Calculated properties

Compound, Space group, Case, Method, Remark, W_sep(with Cu) − W_sep(pure) per Cu atom for rigid cleavage [eV], Rigid-block cohesive strength estimated at the separation of maximum traction in r2SCAN [GPa], "Peak traction change Δσ_max/σ_max,0 relative to the pure crystal (estimated at the r²SCAN peak opening) [%]"
Ru, P63/mmc, "cleavage through a sheet of Cu on Ru sites in the (0001) plane, 5.26 Cu per nm² or 1 per 3 primitive cells of the plane, neutral cell, cut between atomic planes 2.13 Å apart", PBEsol on rescaled r²SCAN geometries, not checked against measurements, -0.96, 38.0, -9.7